Computed values

GFN1-xTB (tight binding) predicts that a neutral Si-on-C antisite in CSi7 (space group P-4m2) (32-atom cell) has a density of states within about 0.4 eV of the Fermi energy of 0.102 states/eV per atom.
DFT-LDA gives a neutral Ti vacancy (site 3 of 3) in Ti3IrSi4 (space group Pmc21) (32-atom cell) a density of states within about 0.4 eV of the Fermi energy of 0.571 states/eV per atom.
DFT (r2SCAN) predicts that a two-dimensional structure of ordered NbTe$_{1.5}$S$_{0.5}$ has a density of states within about 0.4 eV of the Fermi energy of 0.616 states/eV per atom.
DFT (PBE) predicts that Cu3Au-type InMg$_{3}$ has a density of states within about 0.4 eV of the Fermi energy of 0.364 states/eV per atom.
DFT (PBEsol) predicts that O$_{4}$TaV (space group I4$_{1}$md) has a density of states within about 0.4 eV of the Fermi energy of 0.353 states/eV per atom, a spin polarization P close to the Fermi level of 92.46 % and a maximum local spin moment of 1.734 Bohr magnetons.
DFT (r2SCAN) gives a neutral Ti-site vacancy in SiTi (space group Cmmm) (32-site supercell) a density of states within about 0.4 eV of the Fermi energy of 0.593 states/eV per atom.
DFT (PBE) gives AuIn$_{5}$Ni$_{2}$Pd$_{2}$ (space group Pm) a density of states within about 0.4 eV of the Fermi energy of 0.419 states/eV per atom.
DFT (PBE) gives Nb on the W site in TaW$_{2}$ (space group Fmmm) (12.5% niobium-substituted, -1.2% equibiaxial strain in (001) ∥ cubic {110}) (remark: doubtful: differences from other cells or methods may come from unequal k-meshes, smearings or other settings) a density of states within about 0.4 eV of the Fermi energy of 0.605 states/eV per atom.
vdW-DF predicts that Ta2Nb2CN3 (space group P3m1) has a density of states within about 0.4 eV of the Fermi energy of 0.327 states/eV per atom.
DFT (r2SCAN) gives La on the Th site in Cu$_{2}$Si$_{2}$Th (space group I4/mmm) (1 of 5 replaced) a density of states within about 0.4 eV of the Fermi energy of 0.248 states/eV per atom.
optB86b-vdW gives Bi$_{2}$O$_{6}$ScTi (space group R3) a density of states within about 0.4 eV of the Fermi energy of 0.276 states/eV per atom.
DFT (PBE) predicts that a neutral Ru-site vacancy in As$_{2}$BaCuRu (space group I$\bar{4}$m2) (25-site supercell) has a density of states within about 0.4 eV of the Fermi energy of 0.729 states/eV per atom.